Crystal & Space group & System & Functional & Remark & ΔE_B(Sb 3d) relative to the perfect crystal [eV] & Initial-state contribution to the Sb 3d core-level shift relative to the perfect crystal [eV] & Screening contribution to the Sb 3d binding-energy shift with respect to the pristine crystal [eV] \\
\hline
zinc-blende GaSb & F-43m & O on Sb's site, charge +1, atom: Sb with 4 Ga at 2.60 to 2.68 Å, 5.0 Å from the defect & r2SCAN ΔSCF & such values missed their lab check, which had only other elements; one k-point can split like atoms by about 0.3 eV & 0.27 & 0.27 & 0.00 \\